Computed values

According to DFT-r2SCAN, Cu₇Ag (Pmmm, #47) has a plasma frequency along the a axis of 8.6 eV, a b-axis plasma energy of 8.9 eV and a c-axis plasma frequency of 8.3 eV. At the r2SCAN+SOC level, holes in Ba₂Zn₇F₁₈ (P1̄, #2) (remark: The holes are so heavy that they may hop rather than move in bands, which the calculation assumes) shows an absolute Seebeck coefficient S(T = 300 K) at doping level N = 1e+18 cm⁻³ of 763 μV/K, an absolute Seebeck coefficient S(T = 300 K) at doping level N = 1e+19 cm⁻³ of 565 μV/K, an absolute Seebeck coefficient S(T = 300 K) at doping level N = 1e+20 cm⁻³ of 367 μV/K and an absolute Seebeck coefficient S(T = 300 K) at doping level N = 1e+21 cm⁻³ of 170 μV/K.